Computed values

Ca2CuSi (Amm2)
functional: PBEsol
energy of formation: -0.34 eV/atom

NbZr₃N₄ (Pmmm)
functional: PBEsol
energy of formation: -1.74 eV/atom

indium monotelluride-I
functional: LAK
remark: doubtful: it includes the strain energy of another functional's geometry
energy of formation: -0.40 eV/atom
experimental value: formation enthalpy -17.2 kcal/mol (298 K)

ordered SiS₀.₅Se₁.₅ (Cm)
functional: rVV10
energy of formation: -0.43 eV/atom

Co2GaAl (P4/mmm)
functional: r²SCAN
energy of formation: -0.36 eV/atom

Bi3SbSe6 (Pm)
functional: SCAN+rVV10
energy of formation: -0.29 eV/atom

Sn5Si3C2 (R3m)
functional: PBEsol
energy of formation: 0.50 eV/atom

B7PSb6 (I-4m2)
functional: PBEsol+D3
remark: doubtful: it includes the strain energy of another functional's geometry
energy of formation: 0.29 eV/atom

Hf₂MoCN₂ (Imm2)
functional: SevenNet-l3i5 (machine-learned potential)
energy of formation: -1.09 eV/atom

Ni₄MnGe₃ (Im3̄m)
functional: HSE06
remark: not the ground state
energy of formation: -0.23 eV/atom

KLiZnTe₂ (I4̄m2)
functional: HSE06
energy of formation: -0.99 eV/atom

HfNiCuIn (F4̄3m)
functional: HSE06
energy of formation: -0.37 eV/atom